Computed values

Formula, Functional, Remark, Shortest bond from adsorbate I to surface Mo [Å], Shortest bond from adsorbate Si to surface Mo [Å], Shortest bond from adsorbate H to surface Mo [Å], I-Si bond length within the adsorbate [Å], Si-H bond length within the adsorbate [Å]
SiHI2 adsorbed on Mo(111), rev-vdW-DF2, "some starts fell apart, so it may be short-lived", 2.91, 2.35, 2.04, 2.65, 1.60